Calculated properties

amorphous InGaZnO4 of low density (4.75 g/cm³), In atom (neighbours O at 2.07, 2.12, 2.17, 2.20 and 2.22 Å; nearest metal Zn at 2.89 Å; 3.71 Å from the defect) at an O vacancy holding one H (charge 0; as H on metal; the missing O was bonded to 3 In; nearest metals In at 1.8 Å, In at 2.0 Å, In at 2.2 Å, Zn at 3.1 Å and Zn at 3.3 Å); r2SCAN meta-GGA (remark: a learned potential made the glass; it may ionize in a larger cell; this form is never the stable one in HSE06); atomic s spin population ρ$_{s}$ in the PAW sphere: 0.001 electrons; p spin population ρ$_{p}$ inside the atom's PAW sphere: 0.000 electrons; d contribution to the atomic spin moment inside the PAW sphere: 0.000 electrons